Computed values

[PET-MAD-S 1.6 (machine-learned potential)] rhombohedral AuBiIn (R3̄m): frequency of the lowest Γ-point optical mode (negative values denote imaginary frequencies) = 30.73 cm^-1
[SevenNet-l3i5 (machine-learned potential)] tetragonal NbPd₂ (I4/mmm): volume per atom = 16 A^3/atom
[PET-OMat-S (machine-learned potential)] monoclinic Ag₄AlIn₃Se₈ (C2): VRH shear modulus G = 14.55 GPa, E_Hill = 39.44 GPa, max. Γ phonon freq. (computed cell) = 322.7 cm^-1, mixing energy relative to AgInSe₂ and AgAlSe₂ in the I4̄2d structure = 3.681 meV/atom, ν (Hill average) = 0.355, polycrystalline longitudinal sound velocity = 3.494 km s⁻¹
[r²SCAN] (010) orthorhombic As₄Ga₄InP surface (Imm2), 8.1 Å thick film: mean distance to the closest neighbouring atom = 2.432 angstrom, film thickness measured between the outermost atomic centers = 6.843 angstrom, min. internuclear distance = 2.330 angstrom
[HSE06] MgPd2Cu (C2/m), Co substituting for Cu, 1 in 8: electronic density of states near the Fermi level (within about 0.4 eV) = 0.173 states/eV per atom, spin polarization near the Fermi level = -1.20 %, total spin magnetic moment of the cell = 2.221 Bohr magnetons, highest spin moment of any atom = 2.148 Bohr magnetons
[PBEsol] (0001) trigonal AsTe₂ surface (P3̄m1), 10.9 Å thick film: electronic density of states near the Fermi level (within about 0.2 eV) = 1.128 states/eV per atom
[r²SCAN] (110) cubic PdTiZn₂ surface (F4̄3m), 4.3 Å thick film: mean distance to the closest neighbouring atom = 2.633 angstrom, film thickness measured between the outermost atomic centers = 3.013 angstrom, min. internuclear distance = 2.562 angstrom
[HSE06] (110) orthorhombic GeSi₃Ti₂ surface (Pmm2), 9.0 Å thick film: work function Φ = 3.9 eV